First-principles data

GGA-PBEsol gives VCr3B2 (Fmm2) a DOS within ~0.4 eV of E_F of 0.779 states/eV per atom and a highest Γ-point phonon frequency of the simulation cell of 681.9 cm-1.

r2SCAN meta-GGA predicts that ordered Ba0.5Sr0.5In0.75Ga0.25Al (I4mm, no. 107) has a DOS within ~0.4 eV of E_F of 0.278 states/eV per atom, a highest Γ-point phonon frequency of the simulation cell of 251.4 cm-1 and a mixing energy relative to BaSrGa2Al2 and BaSrIn2Al2 in the P4mm structure of 7.501 meV atom⁻¹.

vdW-DF2 gives Ba2 Cu1 Pt1 Sb2 (Amm2, no. 38) a DOS within ~0.4 eV of E_F of 0.519 states/eV per atom.

HSE06 hybrid DFT gives ordered TaMoS3.5Se0.5 (P3m1, no. 156) a DOS within ~0.4 eV of E_F of 0.365 states/eV per atom.

DFT-LDA predicts that Ge8 Pb3 Si5 (R3m, no. 160) has a DOS within ~0.4 eV of E_F of 0.147 states/eV per atom.

r2SCAN+rVV10 predicts that CaNi3Al2 (P6/mmm) has a DOS within ~0.4 eV of E_F of 0.429 states/eV per atom.

r2SCAN+SOC gives In5N2PSbAs (Cm) a DOS within ~0.4 eV of E_F of 0.089 states/eV per atom.

GGA-PBEsol predicts that NiPt2Au9 (C2/m) (-1.5% biaxial strain in the (001) plane) has a DOS within ~0.4 eV of E_F of 0.519 states/eV per atom, a strain energy per atom of 5.455 meV atom⁻¹ and an average in-plane normal stress (+ tensile, − compressive) of -3.940 GPa.

HSE06 hybrid DFT predicts that AlB2-type ScZn2 has a DOS within ~0.4 eV of E_F of 0.494 states/eV per atom.

mBEEF predicts that Cu2 Pd1 Sn1 (P4/mmm, no. 123) has a DOS within ~0.4 eV of E_F of 0.363 states/eV per atom.

r2SCAN meta-GGA gives Cr1 Ru4 V3 (Im-3m, no. 229) a DOS within ~0.4 eV of E_F of 0.897 states/eV per atom, a spin polarization P close to the Fermi level of 59.09 % and a largest atomic spin magnetic moment of 2.888 μ_B.

BEEF-vdW predicts that ordered Zr0.5Ti2.5Te2 (Cmmm, no. 65) has a DOS within ~0.4 eV of E_F of 0.858 states/eV per atom and a mixing energy relative to Zr3Te2 and Ti3Te2 in the I4/mmm structure of 16.59 meV atom⁻¹.

HSE06 hybrid DFT predicts that RhB (rhodium monoboride) (I4/mmm, no. 139) has a DOS within ~0.4 eV of E_F of 0.239 states/eV per atom and a highest Γ-point phonon frequency of the simulation cell of 697.3 cm-1.

DFT-LDA gives Bi2 Ca3 In6 Sb1 (C2/m, no. 12) a DOS within ~0.4 eV of E_F of 0.427 states/eV per atom and a mixing energy relative to CaIn2Bi and CaIn2Sb in the P4/mmm structure of 0.507 meV atom⁻¹.

HSE06 hybrid DFT gives Al6 As4 Ga1 P3 (C2/m, no. 12) a DOS within ~0.4 eV of E_F of 0.285 states/eV per atom.

GGA-PBEsol gives Co1 Ni3 Si6 V2 (Fmm2, no. 42) a DOS within ~0.4 eV of E_F of 0.554 states/eV per atom, a G_Hill of 79.06 GPa, an E_Hill of 206.8 GPa, a highest Γ-point phonon frequency of the simulation cell of 400.0 cm-1, a mixing energy relative to Co2VSi3 and Ni2VSi3 in the P-4m2 structure of -19.10 meV atom⁻¹ and a ν_VRH of 0.308.